Simulation summary

| compound | system | functional | remark | result |
|---|---|---|---|---|
| amorphous MoO3 slab with a surface OH density of 4.1 per nm², modeling the native oxide on molybdenum | reaction Mo(PhEt)2 → Mo(PhEt)* + PhEt (Mo(PhEt)2 = bis(ethylbenzene)molybdenum), lateral cell area: 1.46 nm² | optB88-vdW//r²SCAN+rVV10 | r2SCAN+rVV10 missed its lab check on barriers; a lower path may exist; from a constrained structure, not a true saddle; one patch of a glass that a learned potential made | activation energy from the adsorbed state 0.77 eV; energy of the transition state with respect to the separated reactants -2.03 eV |
| bare Rh(111) | reaction Hf(NMe2)4 → Hf(NMe2)3* + NMe2* (Hf(NMe2)4 = tetrakis(dimethylamido)hafnium) at a full inhibitor layer of (dimethylamino)trimethylsilane (bound by SiMe3(NMe2) → SiC5H14N* + ½ H2; 2.0 per nm²), 0.99 nm² cell, gas at 10 Pa | transition-state theory on r²SCAN+rVV10 | not checked against measurements; a surface atom is drawn up, over an unknown barrier; from a constrained structure, not a true saddle; r2SCAN+rVV10's magnetism here may be an artefact; the final products' energy is unknown; with estimated vibrations | base-10 logarithm of the per-site net rate in s⁻¹ at 150 °C, assuming no competing reactions -40.4; base-10 logarithm of the per-site net rate in s⁻¹ at 250 °C, assuming no competing reactions -34.0; base-10 logarithm of the per-site net rate in s⁻¹ at 350 °C, assuming no competing reactions -29.6 |